[PBEsol on HSE06 geometries] C (carbon) (space group #227), Pd substitutional, charge 0, spin 1, about C3v symmetry, nucleus: C with 4 C at 1.54 to 1.56 Å, 2.95 Å from the atom with the most spin, mean of 3 alike: A_iso(¹³C) = 6.67 MHz, axial component b of the carbon-13 hyperfine tensor (A∥ = a + 2b) = -0.53 MHz, atomic spin population (Voronoi partitioning) = 0.018 electrons
[PBEsol on HSE06 geometries] 4H-silicon carbide, substitutional Cd on the Si site, 4H polytype, charge -1, spin 1/2, on the hexagonal site of Si, about C1 symmetry, nucleus: C with 3 Si at 1.81 to 1.84 Å and 1 Cd at 2.15 Å, 3.5 Å from the atom with the most spin: A_iso(¹³C) = 11.6 MHz, axial component b of the carbon-13 hyperfine tensor (A∥ = a + 2b) = 16.6 MHz, atomic spin population (Voronoi partitioning) = 0.169 electrons